{"formula": "Pd4Ag2ZnGa", "sg": "P4/mmm", "xc": "r2SCAN", "average DOS within approximately ±0.2 eV of the Fermi level [states/eV per atom]": 0.265, "shear modulus (VRH average) [GPa]": 50.77, "E_Hill [GPa]": 136.5, "single-crystal elastic constant C11 [GPa]": 206.3, "single-crystal elastic constant C12 [GPa]": 103.7, "single-crystal elastic constant C13 [GPa]": 129.1}
{"formula": "tetragonal Ti-W-Ag-Cu compound Ti2W2AgCu5", "sg": "P4mm, #99", "xc": "PET-OMat-S (machine-learned potential)", "remark": "without LO-TO splitting", "top zone-centre optical mode [cm-1]": 275}
{"formula": "monoclinic lanthanum scandium indium oxide La2ScInO6", "sg": "C2/m, #12", "xc": "r2SCAN+rVV10", "conduction-band effective mass [m0]": 1.29}
{"formula": "tetragonal Zr-Pt-Cu compound ZrPt6Cu", "sg": "P4/mmm, #123", "case": "at 16 GPa", "xc": "r2SCAN+rVV10", "atomic volume [Å3/atom]": 14.4}
{"formula": "Be8CoIrAl2", "sg": "P-4m2", "xc": "PBEsol", "atomic volume [Å3/atom]": 9.1}
{"formula": "cubic Ne (neon)", "sg": "Fm-3m, #225", "case": "at 4.5 GPa", "xc": "optB86b-vdW", "atomic volume [Å3/atom]": 13.1}
{"formula": "orthorhombic Nb-V-Ni compound Nb6V5Ni", "sg": "Immm, #71", "xc": "LDA", "average DOS within approximately ±0.4 eV of the Fermi level [states/eV per atom]": 1.280}
{"formula": "monoclinic W2ReSSe5", "sg": "Cm, #8", "xc": "rev-vdW-DF2", "atomic volume [Å3/atom]": 19.9}
{"formula": "rhombohedral Sc8Ge4O", "sg": "R-3m, #166", "case": "at 5 GPa", "xc": "MACE-MPA-0 (machine-learned potential)", "atomic volume [Å3/atom]": 18.6}
{"formula": "tetragonal cadmium mercury zinc telluride CdHg2ZnTe4", "sg": "I-4, #82", "case": "-0.8% biaxial strain in the (001) plane", "xc": "CAM-B3LYP", "calculated band gap [eV]": 2.95}
{"formula": "MnGaAl", "sg": "P42/mmc", "xc": "r2SCAN+SOC", "net magnetic moment μ [μ_B/atom]": 0.67}
{"formula": "trigonal LaIrSbO6", "sg": "P312, #149", "case": "-4.5% biaxial strain in the (0001) plane", "xc": "LDA", "average DOS within approximately ±0.2 eV of the Fermi level [states/eV per atom]": 0.709, "spin polarisation near the Fermi level [%]": -52.67, "largest local magnetic moment (spin contribution) [μ_B]": 0.496}
{"formula": "cubic iron indium nitride Fe7InN2", "sg": "Fm-3m, #225", "case": "-0.75% biaxial strain in the (001) plane", "xc": "PBEsol+SOC", "average DOS within approximately ±0.2 eV of the Fermi level [states/eV per atom]": 1.200, "largest local magnetic moment (spin contribution) [μ_B]": 2.960, "largest orbital moment magnitude on any atom [μ_B]": 0.087}
{"formula": "tetragonal V-Ag compound V3Ag2", "sg": "I4/mmm, #139", "case": "on the lattice of Ti3Ag2", "xc": "PBEsol", "bulk modulus B [GPa]": 70}
{"formula": "rhombohedral Sc-Rh-Co-Mg compound Sc4RhCo2Mg", "sg": "R-3m, #166", "case": "on the lattice of Sc4RhCo2Zn", "xc": "r2SCAN", "⟨d_NN⟩ [angstrom]": 2.699, "mean distance d_avg of the 8 nearest atoms from the Mg site [angstrom]": 2.812}
{"formula": "tetragonal V-Zn-Cd compound VZnCd2", "sg": "P4/mmm, #123", "xc": "MACE-MPA-0 (machine-learned potential)", "E_f [eV/atom]": 0.22}
{"formula": "trigonal LaSnSbO6", "sg": "P-31m, #162", "xc": "TM", "E_f [eV/atom]": -2.28}
{"formula": "orthorhombic cesium uranium gold telluride CsUAuTe3", "sg": "Cmcm, #63", "case": "+1.2% biaxial strain in the (010) plane", "xc": "r2SCAN", "mean in-plane stress σ_∥ (positive = tensile) [GPa]": 0.502}
{"formula": "tetragonal Ti-Co-Pd compound Ti8CoPd3", "sg": "P4/mmm, #123", "case": "+2% biaxial strain in the (110) plane", "xc": "PBEsol", "strain perpendicular to the (110) plane [%]": -1.913}
{"formula": "TiTa2Mo", "sg": "Immm", "xc": "LAK", "E_f [eV/atom]": -0.06}
{"formula": "monoclinic V5Se2S2", "sg": "C2/m, #12", "case": "+3.6% biaxial strain in the (001) plane, other dimensions held", "xc": "r2SCAN", "average DOS within approximately ±0.2 eV of the Fermi level [states/eV per atom]": 0.722, "E(ε) − E(0) [meV/atom]": 31.78, "mean in-plane stress σ_∥ (positive = tensile) [GPa]": 8.365}
{"formula": "orthorhombic YCoGeSi", "sg": "Cmcm, #63", "xc": "PET-OMat-S (machine-learned potential)", "shear modulus (VRH average) [GPa]": 41.53, "E_Hill [GPa]": 110.5, "Hill-averaged Poisson ratio": 0.331, "aggregate compressional wave velocity V_P [km/s]": 5.199, "polycrystalline shear wave velocity [km/s]": 2.614, "elastic Debye temperature θ_D [K]": 339.6}
{"formula": "tetragonal Gd3S2F4", "sg": "I4/mmm, #139", "case": "+3% uniaxial strain along [001], other dimensions held", "xc": "r2SCAN", "net magnetic moment μ [μ_B/atom]": 2.29}
{"formula": "orthorhombic Co-Pd-Mn compound Co3PdMn2", "sg": "Amm2, #38", "xc": "PBEsol", "remark": "doubtful", "calculated band gap [eV]": 0.00}
{"formula": "monoclinic La4PTe2S", "sg": "P2/m, #10", "xc": "HSE06", "elastic Debye temperature θ_D [K]": 270.0}
{"formula": "tetragonal Hf2Pt2Co2ZnGa", "sg": "P-4m2, #115", "xc": "vdW-DF2", "average DOS within approximately ±0.2 eV of the Fermi level [states/eV per atom]": 0.655, "spin polarisation near the Fermi level [%]": -19.53, "largest local magnetic moment (spin contribution) [μ_B]": 0.998}
{"formula": "cubic Ag-Sn-Bi compound AgSnBi", "sg": "F-43m, #216", "xc": "OFR2", "remark": "doubtful: the k-mesh, or the interpolation on it, may be too coarse", "average DOS within approximately ±0.4 eV of the Fermi level [states/eV per atom]": 0.490}
{"formula": "orthorhombic V-Mo-Pb compound V2MoPb", "sg": "Ama2, #40", "xc": "SevenNet-0 (machine-learned potential)", "shear modulus (VRH average) [GPa]": 31.43, "E_Hill [GPa]": 88.40, "Hill-averaged Poisson ratio": 0.406, "aggregate compressional wave velocity V_P [km/s]": 4.390, "polycrystalline shear wave velocity [km/s]": 1.745, "elastic Debye temperature θ_D [K]": 232.2}
{"formula": "monoclinic Au3AsSeS2", "sg": "Cm, #8", "xc": "r2SCAN+rVV10", "E_f [eV/atom]": -0.03}
{"formula": "rhombohedral ordered GeS0.2Te0.8", "sg": "R-3m, #166", "xc": "MS2", "E_f [eV/atom]": -0.06}
{"formula": "Cd4HgO5", "sg": "C2/m", "case": "+2.4% biaxial strain in the (001) plane", "xc": "PBEsol", "remark": "doubtful: the average over energy may be far from the value at the Fermi level itself, and can even change the other way", "average DOS within approximately ±0.2 eV of the Fermi level [states/eV per atom]": 0.229}
{"formula": "monoclinic strontium tin lead oxide Sr2SnPbO6", "sg": "C2/m, #12", "xc": "r2SCAN", "remark": "doubtful", "harmonic mean of the directional hole effective masses [m0]": 1.893}